DFT results

With r2SCAN, we obtain for delta′-Ti₂N (space group I4₁/amd) an orientation-averaged linear CTE (1000 K) of 6.7 ppm/K and an orientation-averaged linear CTE (1300 K) of 6.8 ppm/K.